First-principles data

With r²SCAN, we obtain for MgHf₂Ni₉ (P4/mmm, no. 123) (+2.4% biaxial strain in the (001) plane, other dimensions held) (remark: doubtful) a strain energy of 16.14 meV per atom. With GGA-PBEsol, we obtain for AuCoO₂ (P6₃/mmc, no. 194) (-2.25% uniaxial strain along [0001]) a strain energy of 5.465 meV per atom and a uniaxial stress σ (positive in tension) of -7.351 GPa. Calculations on Fe₂Co₄Si₃Ge (Pmm2, no. 25) (-1% uniaxial strain along [001]) with PET-OMat-S (machine-learned potential) yield a strain energy of 0.918 meV per atom and a uniaxial stress σ (positive in tension) of -2.488 GPa. With PET-OMat-S (machine-learned potential), we obtain for MnAu₆Ag₂ (C2/m, no. 12) (-1.2% biaxial strain in the (100) plane) a strain energy of 2.024 meV per atom and a mean biaxial stress (tension positive) of -1.524 GPa. With PET-OMAD-S (machine-learned potential), we obtain for In₈AlGaAs₁₀ (Cm, no. 8) (+2% uniaxial strain along [010]) a strain energy of 2.491 meV per atom and a uniaxial stress σ (positive in tension) of 1.423 GPa. With PET-OMat-S (machine-learned potential), we obtain for Cu3AgIn5 (I-4m2) (+3% shear strain between [001] and [100]) a strain energy of 0.978 meV per atom and a shear stress of 0.509 GPa. With OFR2, we obtain for α-germanium telluride (R3m, no. 160) (+3% shear strain between [1-100] and [11-20]) a strain energy of 3.395 meV per atom and a shear stress of 1.279 GPa. With PET-MAD-S 1.6 (machine-learned potential), we obtain for BaAg₂SiO₃Se (Cmm2, no. 35) (+2% biaxial strain in the (100) plane, other dimensions held) a strain energy of 5.368 meV per atom and a mean biaxial stress (tension positive) of 2.281 GPa. With r²SCAN, we obtain for InGaPSb (P222₁, no. 17) (+3% biaxial strain in the (001) plane, other dimensions held) a strain energy of 17.89 meV per atom and a mean biaxial stress (tension positive) of 3.402 GPa. Calculations on Ag₂HgSnSTe₃ (Cm, no. 8) (+1.6% biaxial strain in the (010) plane, other dimensions held) with r²SCAN yield a strain energy of 4.264 meV per atom and a mean biaxial stress (tension positive) of 1.332 GPa. With r²SCAN, we obtain for AlGaTe2 (P4/nmm) (-0.5% biaxial strain in the (001) plane) a strain energy of 0.352 meV per atom and a mean biaxial stress (tension positive) of -0.633 GPa. With GGA-PBEsol, we obtain for TiNi₅Cu₂ (I4/mmm, no. 139) (+1.6% biaxial strain in the (001) plane, other dimensions held) a strain energy of 7.269 meV per atom and a mean biaxial stress (tension positive) of 6.375 GPa. Calculations on ordered Ta₀.₆₂₅Nb₀.₃₇₅ (P4/mmm, no. 123) (-0.75% biaxial strain in the (001) plane) with SOGGA (remark: doubtful) yield a strain energy of 1.870 meV per atom. Calculations on MgLaIrGe₂ (I4̄m2, no. 119) (+3.6% uniaxial strain along [001], other dimensions held) with PET-MAD-S 1.6 (machine-learned potential) yield a strain energy of 8.958 meV per atom and a uniaxial stress σ (positive in tension) of 3.875 GPa. With PET-OMat-S (machine-learned potential), we obtain for full-Heusler CrCo₂Ge (-3% biaxial strain in the (110) plane) a strain energy of 26.49 meV per atom and a mean biaxial stress (tension positive) of -12.65 GPa. With MEAM (force field), we obtain for MnFe₃Co₃ (Fmm2, no. 42) (+1.2% uniaxial strain along [010]) a strain energy of 0.923 meV per atom and a uniaxial stress σ (positive in tension) of 2.162 GPa.